compound	case	method	mean strain-clamped static permittivity, electronic plus ionic	minimum principal static dielectric constant (clamped, constant strain)	intermediate principal static dielectric constant (strain-clamped)	highest principal static relative permittivity at constant strain
monoclinic (P21/c) ZrO2 with Er on 12.5% of the cation sites and compensating vacancies on 3.12% of the O sites	stress-free, one quasi-random Zr28Er4O62 cell	r2SCAN	19.7	17.0	20.2	21.8